DFT results

- As_Si in the film at the a-Ti0.50Si0.50/Si interface (sample 1, site 8, neighbors: 7 Ti, 1 Si): DFT (r2SCAN) dopant-induced volume change 2.35 Å³, energy retained once the dopant has been removed 0.00092 eV, magnitude of the volume change remaining once the dopant is removed 0.39 Å³
- Se substituting for Si in plane 3 (site 2, 4 Si neighbors) at the a-Ti0.50Si0.50/Si interface, sample 21: DFT (r2SCAN) dopant-induced volume change 1.19 Å³, energy retained once the dopant has been removed 0.0015 eV, magnitude of the volume change remaining once the dopant is removed 0.30 Å³